Calculated properties

gaseous WCl6 / PBE0-D3(BJ) / permanent electric dipole moment 0.00 D / ε_HOMO -9.13 eV / theoretical E_LUMO − E_HOMO 4.00 eV / vibrational energy at 0 K 21.4 kJ/mol / standard entropy S° at 298 K 414 J/(mol K)